DFT results

Task: estimate the r2SCAN result for the (1 1 0) surface of Fe<sub>3</sub>CoB<sub>2</sub> (iron cobalt boride) (Fmm2) (3.5 Å film).
Answer: E<sub>vac</sub> − E<sub>F</sub> 4.1 eV

Q: What does PBE give for a (110) slab of gallium antimonide (GaSb) (about 9 Å thick, with N for the outermost Sb)?
A: The E<sub>vac</sub> − E<sub>F</sub> is 4.8 eV.